Simulation summary

Within r2SCAN meta-GGA, L12 Pt3Zn (Pm-3m) is found to have an interband ε2 (3 eV) of 12 and an interband ε2 (5 eV) of 4.8. Within HSE06 hybrid DFT, Ba2PbOs3O12 (Cm, monoclinic) is found to have a computed least direct gap of 0.58 eV. RbZrP2Se7 (C2, monoclinic) was studied in r2SCAN+rVV10, where its states at the Fermi level equals 0.092 per eV per atom. Within r2SCAN+rVV10, Cs2LiAgCl4 (P4mm, tetragonal) is found to have an electron density of states mass of 0.42 m_e, an effective density of conduction states at 300 K of 6.9e+18 per cm³, a distance to the next conduction band of 1.33 eV, a hole mass of 1.9 m_e, a hole density of states mass of 3.1 m_e and an effective density of valence states at 300 K of 1.4e+20 per cm³. Within r2SCAN meta-GGA, SrPd4Sn2 (I4/mcm, tetragonal) is found to have a wavelength (dip in reflectance) of 450 nm and a reflectance (dip in reflectance) of 34 %. Within r2SCAN meta-GGA, Mg2Pd3Al5 (Cmc2_1, orthorhombic) is found to have a permittivity at 633 nm (ε1) of -12 and a permittivity at 633 nm (ε2) of 23. AgCuF3 (Imma, orthorhombic) was studied in r2SCAN meta-GGA, where its magnetisation equals 0.19 T and its spin polarisation at Fermi level equals -100 %. C24H20FeN10O2 (P-1, triclinic) was studied in r2SCAN+rVV10, where its field gradient Vzz (Fe) equals 15.0 ×10²¹ V/m², its field gradient's asymmetry (Fe) equals 0.13, its field gradient Vzz (O) equals -12.3 ×10²¹ V/m², its field gradient's asymmetry (O) equals 0.66, its quadrupole coupling size (O) equals 7.63 MHz and its highest NQR line (O) equals 2.14 MHz. PrB4 (P4/mbm, tetragonal) was studied in r2SCAN meta-GGA, where its permittivity at 633 nm (ε1) equals 1.2 and its permittivity at 633 nm (ε2) equals 8.2. C24H30S2Se4 (P-1, triclinic) was studied in r2SCAN+rVV10, where its electron mass (at 11° from c) equals 19 m_e and its electron mass (at 14° from the normal to the bc plane) equals 37 m_e. Within HSE06 hybrid DFT, K3MnZr2S6 (C2/m, monoclinic) is found to have a computed band gap of 0.00 eV. Within r2SCAN meta-GGA, Zr3CNS (P-3m1, trigonal) is found to have a field gradient Vzz (S) of 3.46 ×10²¹ V/m², a field gradient's asymmetry (S) of 0.00, a quadrupole coupling size (S) of 5.80 MHz and a highest NQR line (S) of 2.90 MHz. HoIrIn (P-62m, hexagonal) was studied in r2SCAN meta-GGA, where its elastic constant (C11) equals 174 GPa, its elastic constant (C12) equals 107 GPa, its elastic constant (C13) equals 102 GPa, its elastic constant (C33) equals 146 GPa and its elastic constant (C44) equals 49.7 GPa. C16H18Cl2N4 (P-1, triclinic) was studied in r2SCAN+rVV10 shifted to the HSE06 gap, where its refractive index at long wavelengths equals 1.74, its electronic permittivity equals 3.02, its refractive index at 589 nm equals 1.77, its birefringence at long wavelengths equals 0.321, its birefringence at 589 nm equals 0.354 and its Abbe number equals 31. BaRu2Ga2C (P4/mmm, tetragonal) was studied in r2SCAN meta-GGA, where its mean interband ε2 from 800 to 2500 nm equals 25. Within r2SCAN meta-GGA, Sr8In2Sn (Immm, orthorhombic) is found to have an electrons per atom (filled shells, In 5s) of 1.6, a band centre from the Fermi level (filled shells, In 5s) of -5.22 eV, an electrons per atom (filled shells, In 5p) of 3.8, a band centre from the Fermi level (filled shells, In 5p) of -1.10 eV, an electrons per atom (filled shells, Sn 5s) of 1.8 and a band centre from the Fermi level (filled shells, Sn 5s) of -7.08 eV.